* AgCuBr2 (R3m), (11-20) surface, 4.2 Å film: PBE ionization potential 5.0 eV
* ordered Ga0.4Al0.6As0.6Sb0.4(11-20) (R3m), 4.2 Å slab: PBEsol ionization potential 5.3 eV
* indium(III) phosphide (InP), (110) surface, 12.5 Å slab: PBEsol ionization potential 5.2 eV [experiment: ionisation energy = 5.77 eV (single crystal, (110) face, 1x1 surface)]
* BiSbS3 (Cm), 2D form, 2L: LDA (remark: doubtful) ionization potential 6.3 eV
* AlGaO3(11-20) (R3c), 7.3 Å slab: HSE06@PBE ionization potential 8.3 eV
* Li2ClF(110) (P4/mmm), 7.1 Å slab: HSE06+D3(BJ) ionization potential 8.5 eV
* tetragonal stannous oxide, 2D form, 1L: rVV10 ionization potential 5.6 eV [experiment: SnO (P4/nmm): ionisation energy = 4.65 eV (film, p-type, measured in air, photoelectron spectroscopy in air)]
* SnSb2S2Te2, neutral S-on-Te antisite (next to 3 Sb) in a sheet, under -0.5% of biaxial strain in its plane, 28-atom cell: PBE (remark: doubtful) ionization potential 4.6 eV
* Cd3SeTe2(11-20) (P3m1), 8.9 Å slab: LDA ionization potential 5.5 eV
* Cd5SeTe4 (R3m), (010) surface, 4.5 Å film: PBEsol ionization potential 5.4 eV
* Ga3Se2S, sheet: LDA ionization potential 6.0 eV
* aluminum nitride (AlN), (11-20) surface, 4.7 Å slab: PBE+D3 ionization potential 5.3 eV [experiment: AlN (P63mc): ionisation energy = 9.5 eV (air-exposed epitaxial film, unchanged after sputter and anneal, synchrotron ARUPS)]
* SnPb3O4 (I4mm), 2D form, 1L: r2SCAN+rVV10 (remark: doubtful) ionization potential 4.5 eV
* Na2HF(110) (P4/mmm), 7.0 Å slab: PBEsol+D3(BJ) ionization potential 4.5 eV
* ilmenite sodium antimonate(11-20) (R-3), 10.7 Å slab: HSE06 ionization potential 8.3 eV
* HfSnS4(110) (Imma), 10.3 Å slab: PBE ionization potential 6.2 eV
* mercuric sulfide (HgS), (110)-oriented film, approximately 10 Å thick, with Se on the outermost S sites: LDA ionization potential 5.4 eV
* M'-yttrium tantalate(010) (P2/c), 5.5 Å slab: PBE ionization potential 7.6 eV
* ordered HgS0.5Se0.5(11-20) (P3m1), 6.4 Å slab: RPBE ionization potential 5.5 eV
* ordered ZnSe0.6Te0.4(100) (Imm2), 4.1 Å slab: HSE06@PBE ionization potential 6.2 eV
* boron nitride (BN) (Fmm2), 2D form, 4L: PBE ionization potential 5.7 eV
* CdMnS2(11-20) (R3m), 6.1 Å slab: PBEsol (remark: not the ground state) ionization potential 4.7 eV
* WSSe (P-3m1), 2D form, 1L: HSE06 (remark: doubtful: the step to a band edge, which was taken from another method's bands, may not hold here) ionization potential 6.2 eV
* Hg2SeTe (P3m1), (11-20) surface, 9.1 Å film: revPBE ionization potential 5.2 eV
* ordered SnSe0.5S1.5 (P-3m1), 2D form, 1L: r2SCAN+rVV10 ionization potential 6.8 eV
* BiInSe2Te (R3m), 2D form, 1L: HSE06 ionization potential 5.7 eV
* ScInO3 (R3c), (11-20) surface, 8.1 Å film: vdW-DF ionization potential 6.6 eV
* Ge2BiSb3Te8 (Pm), 2D form, 1L: LDA (remark: doubtful) ionization potential 5.1 eV
* ilmenite LN(10-11), 4.3 Å slab: PBE ionization potential 7.1 eV
* GaAlBAs3(11-20) (P3m1), 7.7 Å slab: PBE ionization potential 5.1 eV
* K6Cl5Br(110) (P2/m), 11.8 Å slab: PBE ionization potential 5.3 eV
* Sb2Se2Te (R3m), sheet, 1 layer: PBE (remark: doubtful) ionization potential 4.7 eV